Simulation summary

With r2SCAN, we obtain for Ta₅Zr in Cmmm a density of states at the Fermi level of 1.46 per eV per atom. Calculations on SnPd₃Sr₂As₄ in P4̄m2 with r2SCAN yield a density of states at the Fermi level of 0.35 per eV per atom. Calculations on RuNiP₆ in C2/m with r2SCAN yield a density of states at the Fermi level of 0.069 per eV per atom. With r2SCAN, we obtain for Sn₂IrRhSr in P4/nmm a density of states at the Fermi level of 0.47 per eV per atom. With r2SCAN, we obtain for Y5In in Cm a density of states at the Fermi level of 0.64 per eV per atom. With r2SCAN, we obtain for InAg₃Ba₂Ge₄ in P4̄m2 a density of states at the Fermi level of 0.35 per eV per atom. With r2SCAN, we obtain for Pt₄PdZr in Cmcm a density of states at the Fermi level of 0.57 per eV per atom. Calculations on AlGaYb in P6₃/mmc with r2SCAN yield a density of states at the Fermi level of 0.66 per eV per atom. With r2SCAN+rVV10, we obtain for Au₂BaSb₂ in P4/nmm a density of states at the Fermi level of 0.42 per eV per atom. With r2SCAN, we obtain for MgAg2In2 in Pmmn a density of states at the Fermi level of 0.27 per eV per atom. With r2SCAN+rVV10, we obtain for IrBr₃Cl in Cc a density of states at the Fermi level of 0.37 per eV per atom. Calculations on Zn₃AuSr in I4mm with r2SCAN yield a density of states at the Fermi level of 0.50 per eV per atom. Calculations on OsCr₂TlO₈ in Cmmm with r2SCAN+U yield a density of states at the Fermi level of 0.31 per eV per atom. Calculations on AuPd₄Se₈ in F4̄3m with r2SCAN yield a density of states at the Fermi level of 0.45 per eV per atom. Calculations on Bi₃Rh in Pnma with r2SCAN+rVV10 yield a density of states at the Fermi level of 0.52 per eV per atom. With r2SCAN, we obtain for Ga₃RhSc₂ in P6₃/mmc a density of states at the Fermi level of 0.25 per eV per atom. With r2SCAN, we obtain for Zr3RhPdAuZn3 in P-6 a density of states at the Fermi level of 0.51 per eV per atom. With r2SCAN, we obtain for Ti3Ir2In3 in P-62m a density of states at the Fermi level of 0.28 per eV per atom. With r2SCAN, we obtain for Zn₃Mg₃La₂Ge₃ in P6̄2m a density of states at the Fermi level of 0.081 per eV per atom. With r2SCAN, we obtain for Co₂U₃Ge₇ in Cmmm a density of states at the Fermi level of 0.40 per eV per atom. With r2SCAN, we obtain for PtMg₂BaGe in I4mm a density of states at the Fermi level of 0.46 per eV per atom. With r2SCAN, we obtain for GaPt₆Mn₅ in Immm a density of states at the Fermi level of 0.28 per eV per atom. Calculations on Ru₃Ho₂Ge₅ in Ibam with r2SCAN yield a density of states at the Fermi level of 0.14 per eV per atom. Calculations on Ga₂ZrMg in P4/mmm with r2SCAN yield a density of states at the Fermi level of 0.27 per eV per atom. With r2SCAN+rVV10, we obtain for Tl₂Rb₂Te₂S in C2/m a density of states at the Fermi level of 0.061 per eV per atom. Calculations on OsHoB₂ in Pnma with r2SCAN yield a density of states at the Fermi level of 0.36 per eV per atom. With r2SCAN, we obtain for La2MgPt3Sn4 in P-4m2 a density of states at the Fermi level of 0.36 per eV per atom. Calculations on ordered Ba₀.₅Sr₀.₅Mg₅ in Pmmm with r2SCAN yield a density of states at the Fermi level of 0.56 per eV per atom. With r2SCAN, we obtain for Ir₄Ni₅Si₄ in I4/m a density of states at the Fermi level of 0.58 per eV per atom. Calculations on Ga₅PdLa in P4/mmm with r2SCAN yield a density of states at the Fermi level of 0.41 per eV per atom. Calculations on Pd₄NbMg in C2/m with r2SCAN yield a density of states at the Fermi level of 0.49 per eV per atom. Calculations on WVTi in P4/nmm with r2SCAN yield a density of states at the Fermi level of 1.13 per eV per atom.